Calculated properties

Ti at the coincidence interface of Ru(0001) with N-terminated TiN(111) (one solute atom per 1.01 nm², matched at 16:13 surface cells, rotated by 13.9°, TiN strained by 0.3% and 0.3%) was studied in r²SCAN (remark: not checked against measurements; an idealized interface, with no sites tried inside the TiN), where its solute binding energy at the most stable site relative to a substitutional site in bulk Ru, negative if bound equals -2.16 eV.

Within r²SCAN, Co at the (10-13)[1-210] symmetric tilt grain boundary in hcp Ru (one solute atom per 0.67 nm²) (remark: this method missed its lab check) is found to have a solute binding energy at the most stable site relative to a substitutional site in bulk Ru, negative if bound of -0.36 eV.

Ni at the coincidence-site-lattice interface Ru(0001)/β-Si3N4(0001) (1 solute per 1.58 nm², 25:3 surface unit cell match, twist angle 30°, Si3N4 strain 2.6% and 2.6%) was studied in RPBE (remark: not checked against measurements; an idealized interface, with no sites tried inside the Si3N4), where its solute binding energy at the most stable site relative to a substitutional site in bulk Ru, negative if bound equals -0.80 eV.

Within GGA-PBEsol, Cl segregated to the coincidence interface between Ru(0001) and Si-terminated 3C-SiC(111) (1 solute per 0.76 nm², 4:3 surface unit cell match, twist angle 30°, SiC strain 1.4% and 1.4%) (remark: not checked against measurements; an idealized interface, with no sites tried inside the SiC) is found to have a solute binding energy at the most stable site relative to a substitutional site in bulk Ru, negative if bound of -1.68 eV.

the Ru(0001)/Ti(0001) coincidence interface with a solute Mo atom (substituting on the most compressed Ru site, one solute atom per 1.01 nm², matched at 16:13 surface cells, rotated by 13.9°, Ti strained by 2.2% and 2.2%) was studied in r²SCAN (remark: not checked against measurements; an idealized interface, with no sites tried inside the Ti), where its energy of the segregated solute minus that of the solute on a substitutional site in bulk Ru equals 0.01 eV.

Within r²SCAN, Co segregated to the coincidence interface between Ru(0001) and O-terminated alpha-quartz SiO2(0001) (1 solute per 0.82 nm², 13:4 surface unit cell match, twist angle 13.9°, SiO2 strain -0.9% and -0.9%) (remark: not checked against measurements; an idealized interface, with no sites tried inside the SiO2) is found to have a solute binding energy at the most stable site relative to a substitutional site in bulk Ru, negative if bound of -0.75 eV.